Calculated properties

CaZrPd2Pb in Cmmm, at 3 GPa by DFT-PBE → N(E) within ~0.2 eV of EF 0.507 states/eV per atom
FeNiB in Ima2, +2.4% biaxial strain in the (001) plane by WC → N(E) within ~0.2 eV of EF 0.761 states/eV per atom, spin polarisation in the vicinity of the Fermi level -33.16 %, maximum local spin moment 1.850 μ_B
TaTi3Si4 in Pmmm, at 1.5 GPa by DFT-PBEsol → N(E) within ~0.2 eV of EF 0.568 states/eV per atom
CrPAs in C2/m, +3% shear strain between [010] and [001] by DFT-r2SCAN → N(E) within ~0.2 eV of EF 0.199 states/eV per atom
CdSiN2 in P-6m2 by r2SCAN+D3(BJ) → N(E) within ~0.2 eV of EF 0.441 states/eV per atom, Fermi-surface average of vF 4.063 10⁵ m/s
CoAgAl in P3m1 by WC → N(E) within ~0.2 eV of EF 0.774 states/eV per atom, Fermi-surface average of vF 3.083 10⁵ m/s, spin polarisation in the vicinity of the Fermi level -45.98 %, maximum local spin moment 1.122 μ_B
TiNbO4 in P-4m2 by WC → N(E) within ~0.2 eV of EF 0.704 states/eV per atom, spin polarisation in the vicinity of the Fermi level 83.84 %, maximum local spin moment 0.358 μ_B
TaMoN2 in Pmm2 by DFT-r2SCAN → N(E) within ~0.2 eV of EF 0.383 states/eV per atom, Fermi-surface average of vF 4.484 10⁵ m/s
Ir6TaGeSi in P-6 by DFT-PBEsol → N(E) within ~0.2 eV of EF 0.671 states/eV per atom
Hf2TaS2Se4, sheet by DFT-PBEsol → N(E) within ~0.2 eV of EF 0.306 states/eV per atom
Ni5Pd3 in I4/mmm, +1% biaxial strain in the (001) plane by DFT-PBE → N(E) within ~0.2 eV of EF 1.677 states/eV per atom, spin polarisation in the vicinity of the Fermi level -80.69 %, maximum local spin moment 0.853 μ_B, E_strained − E_unstrained 1.489 meV per atom, avg. in-plane stress (+ = tension) 2.061 GPa
Mo3Zr2N5 in R-3m by DFT (LDA) → N(E) within ~0.2 eV of EF 0.489 states/eV per atom
NbWCO in P3m1 by DFT-PBE → N(E) within ~0.2 eV of EF 0.857 states/eV per atom, Fermi-surface average of vF 1.975 10⁵ m/s, single-crystal elastic constant C11 270.0 GPa, single-crystal elastic constant C12 162.6 GPa, single-crystal elastic constant C13 186.1 GPa, single-crystal elastic constant C33 525.3 GPa
Hg2SnSe2Te in Imm2 by DFT-PBE → N(E) within ~0.2 eV of EF 0.296 states/eV per atom
CrN in P-6m2, +1.12% shear strain between [1-100] and [11-20] by rev-vdW-DF2 → N(E) within ~0.2 eV of EF 0.696 states/eV per atom, Fermi-surface average of vF 3.307 10⁵ m/s, E_strained − E_unstrained 0.804 meV per atom, shear component of the stress tensor 2.883 GPa
η-AuSn4 in Ccce, +1.5% biaxial strain in the (010) plane, other dimensions held by DFT-r2SCAN → N(E) within ~0.2 eV of EF 0.427 states/eV per atom, E_strained − E_unstrained 4.863 meV per atom, avg. in-plane stress (+ = tension) 1.864 GPa
1T-IrTe2 by rev-vdW-DF2 → N(E) within ~0.2 eV of EF 0.665 states/eV per atom, Fermi-surface average of vF 5.024 10⁵ m/s
SrMnOsO4 in I4mm by DFT-PBEsol → N(E) within ~0.2 eV of EF 0.391 states/eV per atom, spin polarisation in the vicinity of the Fermi level -6.64 %, maximum local spin moment 3.783 μ_B
Pt4GeHf in P-6m2 by DFT-r2SCAN → N(E) within ~0.2 eV of EF 0.490 states/eV per atom
TiTaN2 in P-6m2 by SCAN → N(E) within ~0.2 eV of EF 0.422 states/eV per atom, Fermi-surface average of vF 3.956 10⁵ m/s
Pd4Se in P-42_1c by SCAN → N(E) within ~0.2 eV of EF 0.441 states/eV per atom
BiVN2F2 in Cmmm by DFT (LDA) → N(E) within ~0.2 eV of EF 0.475 states/eV per atom, spin polarisation in the vicinity of the Fermi level 40.88 %, maximum local spin moment 0.946 μ_B
LaCoO2S in Pmm2 by DFT-PBE → N(E) within ~0.2 eV of EF 0.593 states/eV per atom, spin polarisation in the vicinity of the Fermi level -20.74 %, maximum local spin moment 0.369 μ_B
MoReS4 in P-6m2 by rev-vdW-DF2 → N(E) within ~0.2 eV of EF 0.591 states/eV per atom, spin polarisation in the vicinity of the Fermi level 8.94 %, maximum local spin moment 0.240 μ_B
hcp Pd by DFT-PBEsol → N(E) within ~0.2 eV of EF 2.362 states/eV per atom
Nb2MoGe2Si4 in Cm by LDA (VWN) → N(E) within ~0.2 eV of EF 0.311 states/eV per atom
SrTaNb2O6 in Amm2, -0.8% uniaxial strain along [001] by DFT-PBE → N(E) within ~0.2 eV of EF 0.307 states/eV per atom
Ti5Al2C3 in R-3m, -3% biaxial strain in the (0001) plane, other dimensions held by DFT (LDA) → N(E) within ~0.2 eV of EF 0.356 states/eV per atom
ordered Zr0.5Ti0.5Se2 in P-3m1 by LAK → N(E) within ~0.2 eV of EF 0.088 states/eV per atom
CrW3C2N2 in Fmm2, +2.4% biaxial strain in the (001) plane by DFT (LDA) → N(E) within ~0.2 eV of EF 0.407 states/eV per atom
ordered Ge0.5Si2Sn0.5C2 in P3m1, -1% biaxial strain in the (10-10) plane by DFT-r2SCAN → N(E) within ~0.2 eV of EF 0.083 states/eV per atom, E_strained − E_unstrained 3.231 meV per atom, avg. in-plane stress (+ = tension) -3.814 GPa
Al3Sn in P6_3/mmc by DFT-PBEsol → N(E) within ~0.2 eV of EF 0.512 states/eV per atom